Computed values

| Compound | Space group | Theory | Formation energy [eV/atom] |
|---|---|---|---|
| La8Co3Pt | P1 | r2SCAN | -0.19 |
| FeNi6Ga | P4/mmm | r2SCAN | -0.21 |
| Li2HPO4 (lithium hydrogen phosphate) | Pmn21 | r2SCAN | -2.24 |
| Ca3Ce2ThAs6 | C2/m | r2SCAN+rVV10 | -1.54 |